r2SCAN ΔSCF on r2SCAN+rVV10 geometries gives a surface Hf atom (bonded to 6 O, and to N of the adsorbate; 1.0 Å below the adsorbate-free surface's top heavy atom; one of 2 alike) beside intact adsorbed Hf(NMe2)4 on hydroxylated monoclinic HfO2(001) surface (7.6 bridging OH/nm²) (coverage 0.95 per nm²) (remark: its lab check passed, but had no case like this; its calibration, in a metal, may not carry over; at best metastable, as a reacted form is lower; less sure for a transition metal in a compound) a Hf 4f7/2 BE (vs. E_vac of the adsorbate-free surface, one-point calibration to experiment) of 21.24 eV.